HSE06 predicts that the (001) facet of BaMg2Au (#63) (t_film = 8.4 Å) has a theoretical band gap of 0.00 eV.